First-principles data

| Crystal | Space group | Theory | Result |
|---|---|---|---|
| CsAg3Br6 | P1 | r2SCAN+rVV10 | principal EFG component V_zz at the Cs site 4.71 ×10²¹ V/m²; Cs quadrupolar asymmetry parameter η_Q 0.51; abs(C_Q) for Cs 0.391 MHz; highest pure quadrupole resonance frequency of cesium 0.082 MHz |
| In4SnTe5 | I4/mmm | r2SCAN+rVV10 | electron occupation of the 5s subshell per indium atom 1.5; indium 5s band centre (filled states only, Fermi level at zero) -4.77 eV; electron occupation of the 5p subshell per indium atom 1.6; electron occupation of the 5s subshell per tin atom 1.8; tin 5s band centre (filled states only, Fermi level at zero) -6.47 eV; electron occupation of the 5p subshell per tin atom 2.0 |